Simulation summary

compound; symmetry; case; method; remark; γ_surf [J/m^2]
HfZrZn4; Immm; (100) slab, 6.4 Å slab; r2SCAN; -; 1.84
PdCuAl2; Fm-3m; (110) slab, 6.4 Å slab; HSE06; doubtful: it includes the strain energy of another functional's geometry; 1.22
LaYNiCu; F-43m; (110) slab, 9.8 Å slab; MS1; doubtful: it includes the strain energy of another functional's geometry; 0.80
Nb4SiBi2; I4/mcm; (101) slab, 11.1 Å slab; r2SCAN; -; 1.64
Ag2HgSiSeTe3; Cm; (010) slab, 4.4 Å slab; PBEsol; -; 0.28
Na4SnSe4; P-421c; (001) surface, 3.6 Å film; PET-MAD-S 1.6 (machine-learned potential); -; 0.32
Sc2O; I41/amd; (110) slab, 10.8 Å slab; MACE-MPA-0 (machine-learned potential); -; 1.47
SrPd2In; P63/mmc; (11-20) slab, 9.2 Å slab; r2SCAN+SOC; doubtful: it includes the strain energy of another functional's geometry; 0.93
Pb4SnSe4Te; R-3m; (11-20) surface, 8.7 Å film; AM05; doubtful: it includes the strain energy of another functional's geometry; 0.29
Co2PtNi; I4/mmm; (100) slab, 7.2 Å slab; MS1; doubtful: it includes the strain energy of another functional's geometry; 2.05
ZrTi4; I4/m; (110) slab, 13.9 Å slab; optB88-vdW; doubtful: it includes the strain energy of another functional's geometry; 2.10
ScFe4P2; P42/mnm; (001) slab, 5.3 Å slab; MACE-MPA-0 (machine-learned potential); -; 2.12